LC-ωPBE-D3(BJ)/SMD//B3LYP-D4 run on the aqueous cleavage of the Ge-Ge bond of Ge(GeH3)F2-GeH3 (a cluster model of germanium) by HF2⁻, 3 further explicit waters, etchant at 1 mol/L, associative path (remark: this method missed its lab check; the vibrations don't confirm a saddle; B3LYP-D4 and ωB97M-V disagree, so the saddle may be misplaced; ωB97M-V's barriers for Ge and SiGe are far above those from measured etch rates) finished: ΔG‡(25 °C, largest rise from reactants or any earlier minimum) = 151.6 kJ mol⁻¹, log10 of the Eyring rate constant per bond (s⁻¹) at 25 °C and 1 M etchant = -13.8
LC-ωPBE-D3(BJ)/SMD//B3LYP-D4 run on the aqueous cleavage of the Si-O bond of Si(OH)2F-OSi(OH)3 (a cluster model of SiO2) by H2PO4⁻, 3 further explicit waters, etchant at 1 mol/L, associative path (remark: this method missed its lab check) finished: ΔG‡(25 °C, largest rise from reactants or any earlier minimum) = 48.7 kJ mol⁻¹, log10 of the Eyring rate constant per bond (s⁻¹) at 25 °C and 1 M etchant = 4.3
ωB97M-V/SMD//B3LYP-D4 run on aqueous cleavage of the Si-O bond of Si(CH3)3-OSi(OH)3 (a cluster model of a silylated oxide or low-k film) by H3PO4, direct mechanism with no adduct intermediate, 3 additional explicit waters, etchant concentration 1 mol/L (remark: this method missed its lab check) finished: ΔG‡(25 °C, largest rise from reactants or any earlier minimum) = 102.8 kJ mol⁻¹, log10 of the Eyring rate constant per bond (s⁻¹) at 25 °C and 1 M etchant = -5.2, log_10 of the per-bond second-order Eyring rate constant (M⁻¹ s⁻¹) at 25 °C in the dilute limit = -5.2
PBE0-D3(BJ)/SMD//B3LYP-D4 run on the aqueous cleavage of the Si-H bond of Si(SiH3)(CH3)(OH)-H (a cluster model of silicon with carbon) by water, 3 further explicit waters, in pure water, associative path (remark: this method missed its lab check) finished: ΔG‡(25 °C, largest rise from reactants or any earlier minimum) = 108.4 kJ mol⁻¹, log₁₀(k_TST/s⁻¹) per bond (pure H₂O, 25 °C) = -6.2
ωB97M-V/SMD//B3LYP-D4 run on the aqueous cleavage of the Si-O bond of SiF3-OB(OH)3⁻ (a cluster model of borosilicate glass) by acid hydrolysis with H3O⁺, 3 further explicit waters, etchant at 1 mol/L, associative path (remark: this method missed its lab check) finished: ΔG‡(25 °C, largest rise from reactants or any earlier minimum) = 25.1 kJ mol⁻¹, log10 of the Eyring rate constant per bond (s⁻¹) at 25 °C and 1 M etchant = 8.4, log_10 of the per-bond second-order Eyring rate constant (M⁻¹ s⁻¹) at 25 °C in the dilute limit = 9.1
ωB97M-V/SMD//B3LYP-D4 run on the aqueous cleavage of the Si-Si bond of Si(OH)3-SiH3 (a cluster model of silicon) by HF, 3 further explicit waters, etchant at 1 mol/L, an alternative to the lowest path found, associative path (remark: this method missed its lab check) finished: ΔG‡(25 °C, largest rise from reactants or any earlier minimum) = 75.3 kJ mol⁻¹
ωB97M-V/SMD//B3LYP-D4 run on the aqueous cleavage of the Si-O bond of Si(OH)3-OSi(OH)3 (a cluster model of SiO2) by OH⁻, 6 further explicit waters, etchant at 1 mol/L, an alternative to the lowest path found, associative path (remark: this method missed its lab check) finished: ΔG‡(25 °C, largest rise from reactants or any earlier minimum) = 68.2 kJ mol⁻¹
LC-ωPBE-D3(BJ)/SMD//B3LYP-D4 run on breaking of the Si–H bond in SiH3-H by aqueous OH⁻, 1 M etchant, 3 more waters treated explicitly, associative channel (remark: this method missed its lab check) finished: ΔG‡(25 °C, largest rise from reactants or any earlier minimum) = 72.5 kJ mol⁻¹, log10 of the Eyring rate constant per bond (s⁻¹) at 25 °C and 1 M etchant = 0.1
ωB97M-V/C-PCM//B3LYP-D4 run on neutral Si–N hydrolysis of Si(OH)2F-NHSiH3 (Si3N4 cluster model) in water, neat H₂O, associative path, 3 added explicit H₂O (remark: this method missed its lab check; ωB97M-V's Si-N barriers are far below those from measured etch rates) finished: ΔG‡(25 °C, largest rise from reactants or any earlier minimum) = 65.4 kJ mol⁻¹, log₁₀(k_TST/s⁻¹) per bond (pure H₂O, 25 °C) = 1.3
ωB97M-V/SMD//B3LYP-D4 run on aqueous reaction of the OH⁻ ion with Hf(OH)3-NH2 (a model cluster for the oxidised surface of hafnium nitride) that breaks the Hf–N bond, 3 additional explicit water molecules, 1 M etchant, hydrolysis (remark: this method missed its lab check; the metal has fewer neighbors than in many solids, so may react far more easily than its film; the metal may hold too few waters; ωB97M-V's barriers on metals are below measured ones) finished: ΔG‡(25 °C, largest rise from reactants or any earlier minimum) = 47.0 kJ mol⁻¹, log10 of the Eyring rate constant per bond (s⁻¹) at 25 °C and 1 M etchant = 4.6
DLPNO-CCSD(T)/CBS//B3LYP-D4 plus ωB97M-V/SMD solvation run on SiH2(SiH3)-SiH3 + HO2⁻ reaction in water (Si–Si bond oxidation, silicon cluster model), +3 explicit H₂O, c(etchant) = 1 mol/L, stepwise oxidation, alternative to the most favorable path found (remark: this method missed its lab check) finished: ΔG‡(25 °C, largest rise from reactants or any earlier minimum) = 51.5 kJ mol⁻¹
LC-ωPBE-D3(BJ)/SMD//B3LYP-D4 run on Si–O bond cleavage in the silicon oxynitride cluster model Si(NHSiH3)2(OH)-OSiH3 by HF in aqueous solution, 1 M etchant, 3 more waters treated explicitly, associative channel (remark: this method missed its lab check) finished: ΔG‡(25 °C, largest rise from reactants or any earlier minimum) = 55.0 kJ mol⁻¹, log10 of the Eyring rate constant per bond (s⁻¹) at 25 °C and 1 M etchant = 3.2
ωB97M-V/C-PCM//B3LYP-D4 run on aqueous cleavage of the Hf-O bond of Hf(OH)3-OTi(OH)3 (a cluster model of doped or mixed HfO2) by HCl, with 3 extra waters treated explicitly, 1 mol L⁻¹ preassembled etchant, metal first coordinates the incoming group (remark: this method missed its lab check; the metal has fewer neighbors than in many solids, so may react far more easily than its film; the metal may hold too few waters; ωB97M-V's barriers on metals are below measured ones; forms with a further bridge, which can be much lower, were left out) finished: ΔG‡(25 °C, largest rise from reactants or any earlier minimum) = 94.9 kJ mol⁻¹, common logarithm of the transition-state theory (TST) rate per bond per second with 1 molar pre-associated etchant at 25 °C = -3.8
r²SCAN-D4/SMD//B3LYP-D4 run on Ge–Ge oxidation in GeHF2–GeH3 (Ge cluster model) by HO2⁻(aq), stepwise oxidation mechanism, 3 additional explicit waters, etchant concentration 1 mol/L (remark: this method missed its lab check; ωB97M-V's barriers for Ge and SiGe are far above those from measured etch rates) finished: Gibbs free energy barrier at 25 °C (largest rise from the reactants or any preceding minimum, including off-path minima) = 60.2 kJ mol⁻¹, log10 of the Eyring rate constant per bond (s⁻¹) at 25 °C and 1 M etchant = 2.2
r²SCAN-D4/SMD//B3LYP-D4 run on Si–O bond cleavage in Si(OH)3-OTi(OH)3 (titanium silicate cluster model) by H3PO4 in aqueous solution, 1 M etchant, 3 more waters treated explicitly, associative channel, distinct from the lowest-lying path found (remark: this method missed its lab check; the metal has fewer neighbors than in many solids, so may react far more easily than its film; the metal may hold too few waters; forms with a further bridge, which can be much lower, were left out) finished: ΔG‡(25 °C, largest rise from reactants or any earlier minimum) = 72.3 kJ mol⁻¹
ωB97M-V/SMD//B3LYP-D4 run on the aqueous cleavage of the Si-O bond of Si(OH)F2-OSiH3 (a cluster model of SiO2) by water (helped by F⁻), 3 further explicit waters, etchant at 1 mol/L, associative path (remark: this method missed its lab check) finished: Gibbs free energy barrier at 25 °C (largest rise from the reactants or any preceding minimum, including off-path minima) = 61.1 kJ mol⁻¹, log10 of the Eyring rate constant per bond (s⁻¹) at 25 °C and 1 M etchant = 2.1, log_10 of the per-bond second-order Eyring rate constant (M⁻¹ s⁻¹) at 25 °C in the dilute limit = 5.6